Computed values

Calculations on TiVSe2I2 in No. 44 with r2SCAN+rVV10 yield a formation energy of -1.1 eV/atom.
Calculations on TiHg in No. 123 with r²SCAN yield a bulk elastic modulus of 113 GPa.
Calculations on LiCaNi2P2 in No. 164 with r²SCAN yield a total magnetic moment per atom of 0.0 Bohr magnetons per atom.
Calculations on Lu3InO6 in No. 36 with r²SCAN yield a formation energy of -3.3 eV/atom.
With r²SCAN, we obtain for Ca2(CN2)Cl2 in No. 12 a cell volume per atom of 18 Å³/atom.
With PBE, we obtain for BeZrF6 in No. 225 a density of 3.26 g cm⁻³, a decomposition energy (negative if stable) of 98 meV per atom and an E_coh of 5.54 eV/atom.
Calculations on CsNb2O4 in No. 26 with r²SCAN yield a maximum local moment m_max of 0.13 Bohr magnetons, a saturation magnetization of 0.05 T and an absolute value of the spin polarization at E_F of 68 %.
Calculations on K3Os4O12 in No. 123 with r²SCAN yield a density of 7.77 g cm⁻³, an E_coh of 4.98 eV/atom and a DOS at the Fermi level of 0.28 per eV per atom.